Simulation summary

Crystal & System & Theory & Remark & Result \\
\hline
H-covered Ge(110) surface, apart from the reacting sites & reaction Al(CH3)3(g) → Al(CH3)2* + CH3* (dissociative adsorption) at two bonded surface atoms (bare Ge and bare Ge), 1.36 nm² cell & r²SCAN+rVV10 & this method missed its lab check on barriers; the saddle may be that of another motion & activation energy from the adsorbed state 0.06 eV; energy of the transition state above the separated reactants -0.67 eV; ΔE‡_rev 1.25 eV; overall energy barrier (largest rise from any state to a later one) 0.06 eV \\
IrH(CO)$_{3}$···AlH$_{2}$Cl product complex formed by gas-phase ligand exchange between IrCl(CO)$_{3}$ and AlH$_{3}$ & singlet & PBE0-D3(BJ)//ωB97X-D3(BJ) & not checked against measurements & enthalpy at 298 K with respect to the infinitely separated reactants -232.4 kJ/mol \\
reaction MoCl$_{5}$(g) + 5/2 H$_{2}$O(g) → Mo(s) + 5/4 O$_{2}$(g) + 5 HCl(g) & - & r²SCAN+rVV10//rev-vdW-DF2 & this method missed its lab check, putting depositions too far uphill & electronic energy of reaction 6.98 eV; free energy of reaction, ΔG$_{r}$, at 200 °C and a partial pressure of 1 bar for each gas 4.89 eV; free energy of reaction, ΔG$_{r}$, at 300 °C and a partial pressure of 1 bar for each gas 4.55 eV; free energy of reaction, ΔG$_{r}$, at 400 °C and a partial pressure of 1 bar for each gas 4.20 eV \\
decomposition of B2* to 2 B* on Si-terminated NbSi$_{2}$(10$\bar{1}$2) & - & harmonic transition-state theory on r²SCAN+rVV10//rev-vdW-DF2 & the same calculation in rev-vdW-DF2 missed its lab check on barriers; the surface itself rearranges; a lower path, on which other bonds change too, may exist & decadic logarithm of the forward rate coefficient in s⁻¹ at 200 °C 3.2; decadic logarithm of the forward rate coefficient in s⁻¹ at 300 °C 4.9; decadic logarithm of the forward rate coefficient in s⁻¹ at 400 °C 6.1; log10 of the reverse rate constant in s⁻¹ at 300 °C, per site at unit coverages -1.4 \\